Computed values

crystal & symmetry & functional & remark & effective mass of electrons [m0] \\
\hline
monoclinic Rb$_{2}$AlGaSiGe & Cm & r2SCAN-L & doubtful & 0.28 \\